Computed values

Compound & Space group & Case & Method & Result \\
\hline
V$_2$AlN & P6$_3$/mmc & (11$\bar{2}$0) surface plane, 7.1 Å film & AM05 & work function Φ 3.4 eV \\
vanadium diselenide & R3m & 2D sheet, 1 layer & rVV10 & maximum site-projected spin moment 0.989 μB \\